According to r²SCAN-L, CaFe2C2 (I4/mmm) (at 2 GPa) has a calculated band gap of 0.0 eV.